Simulation summary

r²SCAN + SOC run on ZrCuGeAs (P4/nmm), electrons (remark: The undoped crystal's own electrons and holes change the coefficient by 10 μV/K or more up to 10²¹ per cm³ at 300 K, up to 10²¹ at 600 K and up to 10²¹ at 900 K, and the second set's often at heavier doping and lower temperature too. Those values hang on the overlap, and on giving electrons and holes the same relaxation time. r2SCAN can close a real gap) finished: Seebeck coefficient α for a doping density of 1e+18/cm³ at 600 K = -16 μV/K, Seebeck coefficient α for a doping density of 1e+19/cm³ at 600 K = -16 μV/K, Seebeck coefficient α for a doping density of 1e+20/cm³ at 600 K = -16 μV/K, Seebeck coefficient α for a doping density of 1e+21/cm³ at 600 K = -14 μV/K